DFT results

[r2SCAN meta-GGA] LiP3 [No. 1]: shear modulus = 8 GPa, Young's modulus = 20 GPa
[r2SCAN meta-GGA] Sc8Sb2TeSeI8 [No. 10]: volume = 31 Å³/atom